Task: estimate the ωB97M-V//r2SCAN+rVV10 result for the reaction Ru(tmm)(CO)3 → Ru(tmm)(CO)2* + CO (Ru(tmm)(CO)3 = tricarbonyl(trimethylenemethane)ruthenium) on (001)-oriented monoclinic HfO2 with an aminated surface of 3.8 NH2 bridges and 3.8 OH bridges per nm² (1.06 nm² cell) (remark: not checked against measurements; the slab has a lower form).
Answer: reaction energy with the products still adsorbed, referenced to the separated reactants 0.25 eV, reaction energy between isolated reactants and isolated products 0.52 eV, annealed-surface reaction energy, separated reactants to separated products 0.47 eV and desorption energy E_des of the gas-phase product 0.27 eV